| crystal | system | theory | remark | ⁷¹Ga quadrupolar coupling constant C_Q [MHz] | η<sub>Q</sub> |
|---|---|---|---|---|---|
| a-InGaZnO<sub>4</sub> (low density, 5.24 g/cc) | Ga atom (bonded to 4 O at 1.83 to 1.93 Å), pristine structure from quench run 8 | r2SCAN | such values missed their lab check; a learned potential made the glass | -11.2 | 0.73 |